Computed values

BLYP predicts that ordered Cd<sub>0.8</sub>Hg<sub>0.2</sub>S<sub>0.2</sub>Se<sub>0.8</sub> in Imm2 has a directional harmonic mean hole mass ⟨1/m<sub>h</sub>*⟩⁻¹ of 0.129 m0.
BEEF-vdW gives Ag<sub>2</sub>HgSiOTe<sub>2</sub>Se in Cm a directional harmonic mean hole mass ⟨1/m<sub>h</sub>*⟩⁻¹ of 0.642 m0.
vdW-DF-C09 predicts that rock-salt BaO has a directional harmonic mean hole mass ⟨1/m<sub>h</sub>*⟩⁻¹ of 0.967 m0.
DFT-PBEsol gives CsRb<sub>2</sub>Cr<sub>3</sub>Se<sub>6</sub> in Cm (remark: doubtful) a directional harmonic mean hole mass ⟨1/m<sub>h</sub>*⟩⁻¹ of 1.711 m0.
DFT (LDA) predicts that Ba<sub>2</sub>PbF<sub>6</sub> in Immm has a directional harmonic mean hole mass ⟨1/m<sub>h</sub>*⟩⁻¹ of 3.123 m0.
rVV10 gives PH<sub>4</sub>Br in P4/nmm a directional harmonic mean hole mass ⟨1/m<sub>h</sub>*⟩⁻¹ of 1.902 m0.
DFT (LDA) gives ZrSnSe4 in Cmc21 a directional harmonic mean hole mass ⟨1/m<sub>h</sub>*⟩⁻¹ of 0.476 m0.
DFT-r2SCAN gives AgGaP2Se6 in C2 a directional harmonic mean hole mass ⟨1/m<sub>h</sub>*⟩⁻¹ of 0.690 m0 and an optical transition energy (median) of 4.733 eV.
r2SCAN+D3(BJ) predicts that GaAlSe<sub>3</sub> in Cmc2<sub>1</sub> has a directional harmonic mean hole mass ⟨1/m<sub>h</sub>*⟩⁻¹ of 0.635 m0.
rVV10 gives AuI in C2/m (remark: doubtful) a directional harmonic mean hole mass ⟨1/m<sub>h</sub>*⟩⁻¹ of 0.345 m0.
TASK gives Mg2GeO4 in Pbam a directional harmonic mean hole mass ⟨1/m<sub>h</sub>*⟩⁻¹ of 1.774 m0.
DFT-r2SCAN predicts that ordered Cs<sub>1.5</sub>K<sub>0.5</sub>NaAs in C2/m (remark: doubtful) has a directional harmonic mean hole mass ⟨1/m<sub>h</sub>*⟩⁻¹ of 1.403 m0.
r2SCAN+D3(BJ) predicts that a 2D sheet of LiZnCl<sub>3</sub> in Cmc2<sub>1</sub> (1-layer) (remark: doubtful) has a directional harmonic mean hole mass ⟨1/m<sub>h</sub>*⟩⁻¹ of 1.233 m0.
DFT-r2SCAN gives Al5P2As3 in Imm2 a directional harmonic mean hole mass ⟨1/m<sub>h</sub>*⟩⁻¹ of 0.408 m0.
DFT-PBEsol gives ordered RbBe<sub>4</sub>As<sub>0.5</sub>P<sub>2.5</sub> in P2/m a directional harmonic mean hole mass ⟨1/m<sub>h</sub>*⟩⁻¹ of 0.373 m0 and a RbBe<sub>4</sub>P<sub>3</sub>–RbBe<sub>4</sub>As<sub>3</sub> mixing energy (R-3m endmembers as reference) of 2.982 meV atom⁻¹.
GLLB-SC predicts that Cd4SiGeSe8 in Amm2 (remark: doubtful) has a directional harmonic mean hole mass ⟨1/m<sub>h</sub>*⟩⁻¹ of 0.755 m0.
r2SCAN+D3(BJ) predicts that In<sub>2</sub>S<sub>5</sub> in C2/m (remark: doubtful) has a directional harmonic mean hole mass ⟨1/m<sub>h</sub>*⟩⁻¹ of 1.478 m0.
DFT-PBEsol predicts that ordered Rb<sub>0.5</sub>Li<sub>0.5</sub>HBrCl in C2 has a directional harmonic mean hole mass ⟨1/m<sub>h</sub>*⟩⁻¹ of 1.528 m0, a Voigt–Reuss–Hill shear modulus of 5.84 GPa, a Young's modulus (Voigt–Reuss–Hill average) of 15.13 GPa, a highest Γ-point phonon frequency of the simulation cell of 1297 cm^-1, a RbLiH<sub>2</sub>Cl<sub>4</sub>–RbLiH<sub>2</sub>Br<sub>4</sub> mixing energy (I222 endmembers as reference) of -1.148 meV atom⁻¹ and a Poisson's ratio ν<sub>H</sub> in the Hill approximation of 0.294.
rVV10 gives a 2D sheet of SbBO<sub>3</sub> in P-1 (2-layer-thick film) a directional harmonic mean hole mass ⟨1/m<sub>h</sub>*⟩⁻¹ of 1.048 m0.
HISS gives BeCdSe<sub>2</sub> in Pmn2<sub>1</sub> (remark: doubtful) a directional harmonic mean hole mass ⟨1/m<sub>h</sub>*⟩⁻¹ of 0.700 m0.
DFT-PBEsol predicts that Mg<sub>2</sub>Si<sub>3</sub>O<sub>8</sub> in C2/m has a directional harmonic mean hole mass ⟨1/m<sub>h</sub>*⟩⁻¹ of 2.887 m0, a Voigt–Reuss–Hill shear modulus of 82.75 GPa, a Young's modulus (Voigt–Reuss–Hill average) of 215.8 GPa, a Poisson's ratio ν<sub>H</sub> in the Hill approximation of 0.304 and a longitudinal wave velocity of the polycrystalline aggregate of 8.957 km s⁻¹.
DFT-PBEsol gives Mg<sub>2</sub>InPN<sub>4</sub> in Pmn2<sub>1</sub> (remark: doubtful) a directional harmonic mean hole mass ⟨1/m<sub>h</sub>*⟩⁻¹ of 1.592 m0.
DFT-HSE06 gives Sc<sub>4</sub>Sb<sub>3</sub>AsO<sub>12</sub> in R3m (remark: doubtful) a directional harmonic mean hole mass ⟨1/m<sub>h</sub>*⟩⁻¹ of 2.437 m0.
DFT-r2SCAN predicts that Au2AsPO8 in P-4 has a directional harmonic mean hole mass ⟨1/m<sub>h</sub>*⟩⁻¹ of 2.800 m0, a Voigt–Reuss–Hill shear modulus of 41.88 GPa, a Young's modulus (Voigt–Reuss–Hill average) of 102.8 GPa, an AuAsO<sub>4</sub>–AuPO<sub>4</sub> mixing energy (I-4 endmembers as reference) of 7.238 meV atom⁻¹, a Poisson's ratio ν<sub>H</sub> in the Hill approximation of 0.228 and a longitudinal wave velocity of the polycrystalline aggregate of 4.226 km s⁻¹.
r2SCAN+D3(BJ) predicts that ordered In<sub>1.5</sub>Ga<sub>0.5</sub>Te<sub>5</sub> in Cm has a directional harmonic mean hole mass ⟨1/m<sub>h</sub>*⟩⁻¹ of 0.424 m0 and a Ga<sub>2</sub>Te<sub>5</sub>–In<sub>2</sub>Te<sub>5</sub> mixing energy (Cmc21 endmembers as reference) of 2.851 meV atom⁻¹.
DFT-r2SCAN gives CsIBr in Cm (remark: doubtful) a directional harmonic mean hole mass ⟨1/m<sub>h</sub>*⟩⁻¹ of 0.887 m0.
rVV10 predicts that a 2D sheet of ZrS<sub>2</sub> in R-3m (2-layer-thick film) has a directional harmonic mean hole mass ⟨1/m<sub>h</sub>*⟩⁻¹ of 0.277 m0.
r2SCAN+rVV10 gives ordered Al<sub>0.5</sub>Ga<sub>0.5</sub>Te in Cm a directional harmonic mean hole mass ⟨1/m<sub>h</sub>*⟩⁻¹ of 0.297 m0.
TM predicts that BiSbV<sub>2</sub>O<sub>8</sub> in I-4 has a directional harmonic mean hole mass ⟨1/m<sub>h</sub>*⟩⁻¹ of 1.234 m0.
rSCAN gives ScIn2AlN4 in Pm a directional harmonic mean hole mass ⟨1/m<sub>h</sub>*⟩⁻¹ of 0.547 m0.
PBEsol+D3(BJ) gives C<sub>3</sub>Sn<sub>3</sub>Si<sub>2</sub> in Cm a directional harmonic mean hole mass ⟨1/m<sub>h</sub>*⟩⁻¹ of 0.278 m0.
PBEsol+D3(BJ) predicts that a 2D sheet of SiP in R3m (2-layer-thick film) has a directional harmonic mean hole mass ⟨1/m<sub>h</sub>*⟩⁻¹ of 5.582 m0.